{"formula": "4H-silicon carbide", "sg": "P6₃mc", "case": "point defect Mo_C, 4H phase, 1×10²⁰ cm⁻³ of off-center Mo_C(h) in the +2 charge state, akin to a vacancy-interstitial complex, without electron-phonon scattering", "xc": "r2SCAN + T-matrix and Boltzmann transport", "remark": "this method missed its lab check on dopants that give free carriers; the defect's scattering is probably a little low", "average rate of phonon scattering by defects at 2 THz [ns⁻¹]": 1.9, "average rate of phonon scattering by defects at 3 THz [ns⁻¹]": 110, "average rate of phonon scattering by defects at 4 THz [ns⁻¹]": 59, "average rate of phonon scattering by defects at 6 THz [ns⁻¹]": 240, "average rate of phonon scattering by defects at 8 THz [ns⁻¹]": 240, "average rate of phonon scattering by defects at 12 THz [ns⁻¹]": 190}
{"formula": "cubic diamond (carbon)", "case": "point defect Oᵢ, uncharged defects, concentration 1×10^20 cm^-3", "xc": "r2SCAN + T-matrix and Boltzmann transport", "remark": "this method missed its lab check; rough, as an atom is too loosely held to be harmonic", "average rate of phonon scattering by defects at 4 THz [ns⁻¹]": 96, "average rate of phonon scattering by defects at 6 THz [ns⁻¹]": 0.84, "average rate of phonon scattering by defects at 8 THz [ns⁻¹]": 2.5, "average rate of phonon scattering by defects at 12 THz [ns⁻¹]": 48, "average rate of phonon scattering by defects at 16 THz [ns⁻¹]": 72, "average rate of phonon scattering by defects at 24 THz [ns⁻¹]": 83}